Compound; Space group; System; Functional; Remark; Result; lab value
intermetallic HfTaRe; Imma; (011) face; DFT-r2SCAN; -; surface energy per unit area 3.08 J/m^2; -
orthorhombic BiSbSe3; Pnma; point defect Bi_{Se}; the study of a defect in HSE06 (with r²SCAN+rVV10's lattice and size correction); -; "donor ionisation energy E_C − E_D calculated with HSE06 0.63 eV; acceptor transition level of the defect above the valence band maximum (HSE06) 0.81 eV; HSE06-calculated depth ΔE of the deepest defect level from the closer of E_c and E_v 0.63 eV"; -
intermetallic Rh3SnBi2; Cmcm; (100) face; DFT-r2SCAN; -; surface energy per unit area 0.99 J/m^2; -
15R-ZnS; -; -; DFT-r2SCAN; -; "rigidity modulus 35 GPa; elastic modulus (E) 92 GPa"; "ZnS (phase not stated): Young's modulus 74.5 GPa (CVD); ZnS (sphalerite, F-43m): shear modulus 32.3 GPa (isotropic polycrystalline average)"
1T-ZrS2; -; (0001) face; DFT-r2SCAN; -; H adsorption energy (r2SCAN) 0.88 eV; -
Y4Al4O11; P1; -; G0W0 from r²SCAN, before the exciton; -; one-shot GW bandgap before subtracting the exciton binding energy 3.55 eV; -
gallium telluride (Ga2Te5); I4/m; -; derived from HSE06, and from the study of doping limits (r²SCAN, against HSE06's band edges); -; energy difference between the n-type and p-type doping limits 1.12 eV; -
Ba7CaAs16S32; P1; -; HSEsol; -; cell volume per atom 26.0 Å³ per atom; -
HoTl; Pm-3m; (321) surface; DFT-r2SCAN; -; surface energy per unit area 0.90 J/m^2; -
titanium tin nitride (Ti6Sn2N); P-3m1; -; DFT-r2SCAN; -; bulk modulus 131 GPa; -
intermetallic Sc3Pt2In3; Cmcm; -; DFT-r2SCAN; -; heat of formation -0.80 eV per atom; -
Ca15MgGe16N32; I-4; (101) face; DFT-r2SCAN; perhaps lowered by a distortion; surface energy per unit area 1.68 J/m^2; -
Nd3CuGa3; C2/m; -; DFT-r2SCAN; 4f moments left out; magnetization M 0.00 μB per atom; -
CdAlAsTe; R3m; (11-20) surface; r²SCAN+rVV10; -; ionisation energy 5.32 eV; -
Co47Ga16Sn; Fmm2; -; DFT-r2SCAN; -; heat of formation -0.07 eV per atom; -
cesium indium arsenide (Cs3InAs2); Ibam; -; r²SCAN+rVV10; -; heat of formation -0.63 eV per atom; -
cadmium tantalum oxide (Cd2Ta2O7); Fd-3m; point defect Fe_{i}; the study of a defect (r²SCAN, against HSE06's band edges); -; "ΔH_f of the defect at E_F = E_VBM + E_g/2 in its most favorable growth limit -1.32 eV; ΔE_f of the interstitial (E_F at mid-gap, μ of the pure element) -1.44 eV"; -
Zr5Sb3N; P63/mcm; (11-22) face; DFT-r2SCAN; -; WF 3.79 eV; -
yttrium cobalt boride (Y2Co7B3); P6/mmm; -; DFT-r2SCAN; -; heat of formation -0.31 eV per atom; -
AgCuAl2Te2Se2; C2; -; r²SCAN+rVV10; -; bulk modulus 60 GPa; -
gadolinium iron oxide (Gd3FeO6); Cmc21; -; DFT-r2SCAN; -; calculated band-gap energy 2.55 eV; -
YWB4; Pbam; -; DFT-r2SCAN; -; "direction-averaged CLTE at 300 K (full QHA with r2SCAN) 5.2 ppm/K; fraction of the positive contribution to thermal expansion canceled by modes with negative Grüneisen parameters at 300 K (r2SCAN) 0.00 %"; -
CaTaRh2; P4/mmm; -; DFT-r2SCAN; -; magnetization M 0.00 μB per atom; -
osarsite (OsAsS); P21/c; neutral point defect V_{S}, in the sulfur-rich limit; r²SCAN+rVV10; -; formation energy 5.23 eV; -